{"compound": "MgZnHg6SeSTe6", "space_group": "R3m", "method": "DFT-PBEsol", "ΔH_mix relative to Zn₂Hg₆SeSTe₆ (R3m) and Mg₂Hg₆SeSTe₆ (R3m) [meV atom⁻¹]": 5.666}